DFT results

1. amorphous SiO2 with 4.1×10¹⁴ OH/cm², reaction Ru(tmm)(CO)3 → Ru(tmm)(CO)2* + CO (Ru(tmm)(CO)3 = tricarbonyl(trimethylenemethane)ruthenium) at a full inhibitor layer of methanesulfonic acid (bound by MeSO3H + OH* → CH3SO3* + H2O; 3.4 per nm²), 1.45 nm² supercell, gas pressure 10 Pa: transition-state theory on r²SCAN+rVV10 (remark: not checked against measurements; from a constrained structure, not a true saddle; one patch of a glass that a learned potential made; the constraint may raise the top; the slab has a lower form; with estimated vibrations) log₁₀ of the net reaction rate per surface site (s⁻¹) at 150 °C, side reactions ignored -32.8, log₁₀ of the net reaction rate per surface site (s⁻¹) at 250 °C, side reactions ignored -26.9, log₁₀ of the net reaction rate per surface site (s⁻¹) at 350 °C, side reactions ignored -22.8
2. amorphous Al2O3 with 7.2 OH per nm², reaction O-[C3H9Si]* + MoCl5 → O-MoCl4* + [C3H9Si]Cl at a full inhibitor layer of (dimethylamino)trimethylsilane (bound by SiMe3(NMe2) + H* → SiC3H9* + C2H7N; 2.7 per nm²), 1.11 nm² cell, gas at 10 Pa: transition-state theory on HSE06-D3(BJ)//r²SCAN+rVV10 (remark: not checked against measurements; one patch of a glass that a learned potential made; the slab has a lower form; with estimated vibrations) log₁₀ of the net reaction rate per surface site (s⁻¹) at 250 °C, side reactions ignored -8.6, log₁₀ of the net reaction rate per surface site (s⁻¹) at 400 °C, side reactions ignored -7.1, log₁₀ of the net reaction rate per surface site (s⁻¹) at 550 °C, side reactions ignored -6.1
3. bare Ru(0001), reaction Hf(NMe2)4 → C8H23HfN4* + H* (by C-H scission; Hf(NMe2)4 = tetrakis(dimethylamido)hafnium) at a full inhibitor layer of hexanethiol (bound by HexSH → C6H13S* + ½ H2; 5.7 per nm²), 1.57 nm² cell, gas at 10 Pa: transition-state theory on r²SCAN+rVV10 (remark: not checked against measurements; from a constrained structure, not a true saddle; the final products' energy is unknown; with estimated vibrations) log₁₀ of the net reaction rate per surface site (s⁻¹) at 150 °C, side reactions ignored -82.0, log₁₀ of the net reaction rate per surface site (s⁻¹) at 250 °C, side reactions ignored -67.6, log₁₀ of the net reaction rate per surface site (s⁻¹) at 350 °C, side reactions ignored -57.8
4. bare W(110) slab, reaction [C4H10O3P]H* + Hf(NEtMe)4 → [C4H10O3P]Hf(NEtMe)3* + HNEtMe (Hf(NEtMe)4 = tetrakis(ethylmethylamido)hafnium) at a full inhibitor layer of butylphosphonic acid (bound by BuPO3H2 → PC4H10O3* + ½ H2; 5.4 per nm²), less one molecule per cell,, 1.48 nm² supercell, gas pressure 10 Pa: transition-state theory on rev-vdW-DF2//r²SCAN+rVV10 (remark: not checked against measurements; a chelated product may be lower; a higher saddle may lie on the way; a product has no bond to the surface, and might desorb; an unconfirmed saddle; the reference layer relaxed to a lower form; the separated products may be too high; with estimated vibrations) log₁₀ of the net reaction rate per surface site (s⁻¹) at 150 °C, side reactions ignored -11.6, log₁₀ of the net reaction rate per surface site (s⁻¹) at 250 °C, side reactions ignored -10.7, log₁₀ of the net reaction rate per surface site (s⁻¹) at 350 °C, side reactions ignored -10.1
5. amorphous HfO2 with 6.7×10¹⁴ OH/cm², reaction O-[C3H9Si]* + HfCp(NMe2)3 → O-Hf(C5H5)(NMe2)2* + [C3H9Si]NMe2 (HfCp(NMe2)3 = (cyclopentadienyl)tris(dimethylamido)hafnium) at a full inhibitor layer of (dimethylamino)trimethylsilane (bound by SiMe3(NMe2) + H* → SiC3H9* + C2H7N; 2.5 per nm²), less one molecule per cell,, 1.19 nm² supercell, gas pressure 10 Pa: transition-state theory on r²SCAN+rVV10 (remark: not checked against measurements; from a constrained structure, not a true saddle; one patch of a glass that a learned potential made; other bonds change too; the true top may be higher; with estimated vibrations) log₁₀ of the net reaction rate per surface site (s⁻¹) at 150 °C, side reactions ignored -14.6, log₁₀ of the net reaction rate per surface site (s⁻¹) at 250 °C, side reactions ignored -12.8, log₁₀ of the net reaction rate per surface site (s⁻¹) at 350 °C, side reactions ignored -11.5
6. bare Cu(111), reaction Ru(dmbd)(CO)3 → Ru(dmbd)(CO)2* + CO* (Ru(dmbd)(CO)3 = tricarbonyl(2,3-dimethylbutadiene)ruthenium) at a full inhibitor layer of butylphosphonic acid (bound by BuPO3H2 → PC4H10O3* + ½ H2; 5.4 per nm²), less one molecule per cell,, 1.48 nm² cell, gas at 10 Pa: transition-state theory on r²SCAN+rVV10 (remark: not checked against measurements; a higher saddle may lie on the way; from a constrained structure, not a true saddle; the inhibitors move aside, over an unknown barrier; the product can fall back, so it assumes a further step that takes 1 s; the reference layer relaxed to a lower form; the top may be a constrained point on the way into the layer; with estimated vibrations) log₁₀ of the net reaction rate per surface site (s⁻¹) at 150 °C, side reactions ignored -32.5, log₁₀ of the net reaction rate per surface site (s⁻¹) at 250 °C, side reactions ignored -29.5, log₁₀ of the net reaction rate per surface site (s⁻¹) at 350 °C, side reactions ignored -27.4
7. bare Mo(110), reaction C5H13O2Si* → C3H7* + C2H6O2Si* at a full inhibitor layer of trimethoxy(propyl)silane (bound by Si(nPr)(OMe)3 → SiC5H13O2* + CH2O* + ½ H2; 2.0 per nm²), 1.54 nm² cell: transition-state theory on optB88-vdW//r²SCAN+rVV10 (remark: r2SCAN+rVV10 missed its lab check on layers' densities and losses; a higher saddle may lie on the way; other bonds change too; the product can fall back, so it assumes a further step that takes 1 s; the products may lie far above their lowest places) log₁₀ of the net reaction rate per surface site (s⁻¹) at 150 °C, side reactions ignored -5.2, log₁₀ of the net reaction rate per surface site (s⁻¹) at 250 °C, side reactions ignored -4.2, log₁₀ of the net reaction rate per surface site (s⁻¹) at 350 °C, side reactions ignored -3.5, log₁₀ of the net reaction rate per surface site (s⁻¹) at 450 °C, side reactions ignored -3.0
8. amorphous Si3N4 with 4.3 NH2 and 4.3 NH per nm², reaction [C5H7O2]* + HfCl4 → Cl* + [C5H7O2]HfCl3 at a full inhibitor layer of acetylacetone (enol) (bound by Hacac + NH2* → C5H7O2* + NH3; 3.4 per nm²), 1.16 nm² cell, gas at 10 Pa: transition-state theory on rev-vdW-DF2//r²SCAN+rVV10 (remark: not checked against measurements; its edge-sharing tetrahedra may be unusually reactive; one patch of a glass that a learned potential made; the slab has a lower form; with estimated vibrations) log₁₀ of the net reaction rate per surface site (s⁻¹) at 150 °C, side reactions ignored -24.8, log₁₀ of the net reaction rate per surface site (s⁻¹) at 250 °C, side reactions ignored -19.7, log₁₀ of the net reaction rate per surface site (s⁻¹) at 350 °C, side reactions ignored -16.8
9. NH2/OH/NH-terminated amorphous Si2N2O (1.7, 3.4 and 3.4 groups/nm², respectively), reaction OH* + aniline → NHPh* + H2O, 1.18 nm² supercell, gas pressure 10 Pa: transition-state theory on rev-vdW-DF2//r²SCAN+rVV10 (remark: this method missed its lab check on sticking probabilities; its edge-sharing tetrahedra may be unusually reactive; one patch of a glass that a learned potential made; the slab has a lower form; with estimated vibrations) log₁₀ of the net reaction rate per surface site (s⁻¹) at 150 °C, side reactions ignored -11.7, log₁₀ of the net reaction rate per surface site (s⁻¹) at 250 °C, side reactions ignored -9.6, log₁₀ of the net reaction rate per surface site (s⁻¹) at 350 °C, side reactions ignored -8.2, log₁₀ of the net reaction rate per surface site (s⁻¹) at 450 °C, side reactions ignored -7.2